Calculated properties

| compound | symmetry | theory | result |
|---|---|---|---|
| Sc5Au4Al | P4/mmm | r²SCAN | shear modulus 38.4 GPa; Young's modulus 103 GPa; Poisson ratio 0.34; density 8.90 g/cm³; hydrostatic bulk modulus 107 GPa; universal anisotropy index 1.4 |
| SmOs2Si2 | No. 139 | r²SCAN | bulk modulus 166 GPa |
| Y8AsP3Se4 | No. 166 | r²SCAN | field gradient Vzz (As) 0.79 ×10²¹ V/m²; field gradient's asymmetry (As) 0.00; quadrupole coupling size (As) 5.96 MHz; highest NQR line (As) 2.98 MHz; field gradient Vzz (P) 0.44 ×10²¹ V/m²; field gradient's asymmetry (P) 0.32 |
| Y2SeS | No. 166 | r²SCAN | states at the Fermi level 0.33 per eV per atom |
| SrYRh4 | No. 216 | r²SCAN | shear modulus 52.4 GPa; Young's modulus 140 GPa; Poisson ratio 0.34; density 8.95 g/cm³; hydrostatic bulk modulus 142 GPa; universal anisotropy index 0.19 |
| Zr6NiTe2 | No. 189 | r²SCAN | mean Bader basin volume (Zr) 18.2 Å³; mean Bader basin volume (Ni) 21.5 Å³; mean Bader basin volume (Te) 30.2 Å³ |
| Gd3CuSiS7 | No. 173 | r²SCAN | net moment 0.58 μB/atom |
| Cs2AgInAt6 | No. 225 | r²SCAN+rVV10 | field gradient Vzz (Cs) 0.00 ×10²¹ V/m²; field gradient Vzz (Ag) 0.00 ×10²¹ V/m²; field gradient Vzz (In) 0.00 ×10²¹ V/m²; field gradient Vzz (At) 113 ×10²¹ V/m²; field gradient's asymmetry (At) 0.00 |